Simulation summary

## In2AsSb (space group P3m1)
PET-OMAD-S (machine-learned potential) results
shear modulus (VRH average): 19.94 GPa
Young's modulus (Voigt–Reuss–Hill average): 52.15 GPa
elastic stiffness coefficient c11: 71.32 GPa
elastic stiffness coefficient c12: 34.52 GPa
elastic stiffness coefficient c13: 26.83 GPa
elastic stiffness coefficient c33: 87.69 GPa

## CoNiB2 (space group Amm2)
MACE-MPA-0 (machine-learned potential) results
shear modulus (VRH average): 113.0 GPa
Young's modulus (Voigt–Reuss–Hill average): 295.0 GPa
νH: 0.306

## rhombohedral Ag6Au (space group R-3, No. 148)
PET-OMat-S (machine-learned potential) results
shear modulus (VRH average): 21.57 GPa
Young's modulus (Voigt–Reuss–Hill average): 60.07 GPa
elastic stiffness coefficient c11: 130.3 GPa
elastic stiffness coefficient c12: 78.59 GPa
elastic stiffness coefficient c13: 71.14 GPa
elastic stiffness coefficient c33: 137.8 GPa

## orthorhombic ordered InP0.5Sb0.5 (space group Pmn21, No. 31)
PBE results
remark: doubtful
shear modulus (VRH average): 24.21 GPa
Young's modulus (Voigt–Reuss–Hill average): 61.73 GPa
νH: 0.275
empirically predicted hardness HV: 3.656 GPa
polycrystalline longitudinal sound velocity: 3.909 km s⁻¹
polycrystalline transverse sound velocity: 2.179 km s⁻¹

## monoclinic Fe3Ni2 (space group C2/m, No. 12)
EAM (force field) results
shear modulus (VRH average): 86.43 GPa
Young's modulus (Voigt–Reuss–Hill average): 228.3 GPa
expt.: Fe0.60Ni0.40 (alloy, Fm-3m): shear modulus 72 GPa (paramagnetic-state modulus)

## triclinic Cl16Hf2TiZr (space group P1, No. 1)
SevenNet-0+D3(BJ) (machine-learned potential) results
shear modulus (VRH average): 6.68 GPa
Young's modulus (Voigt–Reuss–Hill average): 16.99 GPa
highest Gamma-point phonon wavenumber of the calculated cell: 392.0 cm^-1
HfZrCl8–HfTiCl8 mixing energy (P-1 endmembers as reference): -0.284 meV per atom
νH: 0.271

## cubic ordered PbSe0.75S0.25 (space group Pm-3m, No. 221)
PET-OMAD-S (machine-learned potential) results
shear modulus (VRH average): 22.60 GPa
Young's modulus (Voigt–Reuss–Hill average): 58.72 GPa
PbSe–PbS mixing energy (Fm-3m endmembers as reference): 8.087 meV per atom
νH: 0.299
polycrystalline longitudinal sound velocity: 3.101 km s⁻¹
polycrystalline transverse sound velocity: 1.660 km s⁻¹

## rhombohedral GaLaO6Sc2 (space group R3, No. 146)
MACE-MPA-0 (machine-learned potential) results
shear modulus (VRH average): 62.12 GPa
Young's modulus (Voigt–Reuss–Hill average): 163.1 GPa
elastic stiffness coefficient c11: 265.4 GPa
elastic stiffness coefficient c12: 131.9 GPa
elastic stiffness coefficient c13: 85.06 GPa
elastic stiffness coefficient c33: 198.5 GPa

## monoclinic Ga2InO6Sc (space group Cm, No. 8)
MACE-MPA-0 (machine-learned potential) results
shear modulus (VRH average): 58.96 GPa
Young's modulus (Voigt–Reuss–Hill average): 153.5 GPa
highest Gamma-point phonon wavenumber of the calculated cell: 672.0 cm^-1
InGaO3–ScGaO3 mixing energy (C2/m endmembers as reference): 8.355 meV per atom
νH: 0.302
polycrystalline longitudinal sound velocity: 6.287 km s⁻¹

## ZrTa4C5 (space group Immm)
PET-OMAD-S (machine-learned potential) results
shear modulus (VRH average): 155.5 GPa
Young's modulus (Voigt–Reuss–Hill average): 395.3 GPa
expt.: ZrTa4C5 (Fm-3m): shear modulus 178 GPa (298 K, about 91% dense), Young's modulus 406.4 GPa (298 K, about 91% dense)

## orthorhombic Na6S2Se2Zn (space group Cmc21, No. 36)
PET-OMat-S (machine-learned potential) results
shear modulus (VRH average): 12.06 GPa
Young's modulus (Voigt–Reuss–Hill average): 31.59 GPa
highest Gamma-point phonon wavenumber of the calculated cell: 278.7 cm^-1
Na6ZnSe4–Na6ZnS4 mixing energy (P63mc endmembers as reference): 1.677 meV per atom
νH: 0.310
polycrystalline longitudinal sound velocity: 4.000 km s⁻¹

## trigonal AsCd2MgP (space group P3m1, No. 156)
PBEsol results
shear modulus (VRH average): 23.35 GPa
Young's modulus (Voigt–Reuss–Hill average): 62.36 GPa
elastic stiffness coefficient c11: 104.6 GPa
elastic stiffness coefficient c12: 55.63 GPa
elastic stiffness coefficient c13: 36.14 GPa
elastic stiffness coefficient c33: 104.8 GPa

## rhombohedral Cd2HgMg2Te5 (space group R3m, No. 160)
MACE-MPA-0 (machine-learned potential) results
shear modulus (VRH average): 12.31 GPa
Young's modulus (Voigt–Reuss–Hill average): 32.86 GPa
elastic stiffness coefficient c11: 54.22 GPa
elastic stiffness coefficient c12: 25.60 GPa
elastic stiffness coefficient c13: 20.50 GPa
elastic stiffness coefficient c33: 55.45 GPa

## trigonal GeSi3Sn2 (space group P3m1, No. 156)
MACE-MPA-0 (machine-learned potential) results
shear modulus (VRH average): 26.40 GPa
Young's modulus (Voigt–Reuss–Hill average): 70.03 GPa
elastic stiffness coefficient c11: 101.3 GPa
elastic stiffness coefficient c12: 47.37 GPa
elastic stiffness coefficient c13: 46.64 GPa
elastic stiffness coefficient c33: 124.4 GPa

## TiW4 (space group C2/m)
PET-OMat-S (machine-learned potential) results
shear modulus (VRH average): 89.94 GPa
Young's modulus (Voigt–Reuss–Hill average): 241.0 GPa

## monoclinic GeO8SiSn2 (space group Pm, No. 6)
SevenNet-0 (machine-learned potential) results
shear modulus (VRH average): 102.6 GPa
Young's modulus (Voigt–Reuss–Hill average): 265.1 GPa
highest Gamma-point phonon wavenumber of the calculated cell: 813.5 cm^-1
SnSiO4–SnGeO4 mixing energy (Pmn21 endmembers as reference): 1.995 meV per atom

## tetragonal ordered Sc0.8In0.2N (space group I4/mmm, No. 139)
PBE results
shear modulus (VRH average): 133.8 GPa
Young's modulus (Voigt–Reuss–Hill average): 324.9 GPa
elastic stiffness coefficient c11: 390.9 GPa
elastic stiffness coefficient c12: 72.29 GPa
elastic stiffness coefficient c13: 112.6 GPa

## cubic As4Ge3 (space group P-43m, No. 215)
PBE results
shear modulus (VRH average): 28.17 GPa
Young's modulus (Voigt–Reuss–Hill average): 70.50 GPa
elastic stiffness coefficient c11: 76.44 GPa
elastic stiffness coefficient c12: 32.69 GPa
elastic stiffness coefficient c44: 33.36 GPa
νH: 0.252

## tetragonal CaClMoS2 (space group I-4m2, No. 119)
PET-OMat-S (machine-learned potential) results
shear modulus (VRH average): 15.84 GPa
Young's modulus (Voigt–Reuss–Hill average): 43.46 GPa
elastic stiffness coefficient c11: 76.57 GPa
elastic stiffness coefficient c12: 39.39 GPa
elastic stiffness coefficient c13: 41.71 GPa
elastic stiffness coefficient c33: 123.2 GPa

## tetragonal ordered Si0.75Ge0.25 (space group P-4m2, No. 115)
GFN1-xTB (tight binding) results
shear modulus (VRH average): 42.94 GPa
Young's modulus (Voigt–Reuss–Hill average): 109.5 GPa
enthalpy of mixing ΔH_mix with respect to pure Fd-3m silicon and Fd-3m germanium: -71.56 meV per atom
νH: 0.275
polycrystalline longitudinal sound velocity: 6.920 km s⁻¹
polycrystalline transverse sound velocity: 3.856 km s⁻¹

## rhombohedral CoFeO6Sc2 (space group R3, No. 146)
PBEsol results
shear modulus (VRH average): 79.06 GPa
Young's modulus (Voigt–Reuss–Hill average): 210.2 GPa
elastic stiffness coefficient c11: 328.7 GPa
elastic stiffness coefficient c12: 186.9 GPa
elastic stiffness coefficient c13: 143.3 GPa
elastic stiffness coefficient c33: 267.6 GPa

## SnSi2Ge3 (space group Cm)
PBEsol results
remark: doubtful
shear modulus (VRH average): 44.36 GPa
Young's modulus (Voigt–Reuss–Hill average): 109.3 GPa
νH: 0.232
empirically predicted hardness HV: 6.699 GPa

## cubic ordered InAs0.75P0.25 (space group P-43m, No. 215)
PBE results
remark: doubtful
shear modulus (VRH average): 19.80 GPa
Young's modulus (Voigt–Reuss–Hill average): 52.59 GPa
νH: 0.328
empirically predicted hardness HV: 2.990 GPa
polycrystalline longitudinal sound velocity: 3.876 km s⁻¹
polycrystalline transverse sound velocity: 1.960 km s⁻¹

## cubic F6K2MgZn (space group Fm-3m, No. 225)
PET-MAD-S 1.6 (machine-learned potential) results
shear modulus (VRH average): 45.47 GPa
Young's modulus (Voigt–Reuss–Hill average): 115.1 GPa
highest Gamma-point phonon wavenumber of the calculated cell: 535.5 cm^-1
KMgF3–KZnF3 mixing energy (Pm-3m endmembers as reference): 1.347 meV per atom
νH: 0.266
polycrystalline longitudinal sound velocity: 6.264 km s⁻¹